First-principles data

crystal & system & method & remark & core-level Ir 4f7/2 binding energy (from the Fermi level, calibrated to one measured line) [eV] & core-level Ir 4f7/2 binding-energy shift (relative to the substrate's own line) [eV] \\
\hline
clean Ir(111) surface & surface Ir atom (bonded to 9 Ir, and to Cl of the adsorbate; 0.1 Å above the adsorbate-free surface's top heavy atom; one of 2 alike) beside intact adsorbed MoOCl4, at a coverage of 0.98/nm² & RPBE ΔSCF on r²SCAN+rVV10 geometries & its lab check passed, but had no case like this; partly dissociated, with a bond stretched by over 18%; at best metastable, as a reacted form is lower & 60.62 & -0.19 \\